Calculated properties

monoclinic Ga2Al2AsSb3 (Cm, #8), (010) slab, 4.3 Å film; HSE06 hybrid DFT; computed Eg 1.97 eV
triclinic BiTaO4 (P-1, #2), Ru_Bi center (site 2 of 2), 1 in 4; GGA-PBEsol; net magnetic moment of the simulation cell (spin only) 3 μB; largest local spin magnetic moment μ_spin 1.750 μB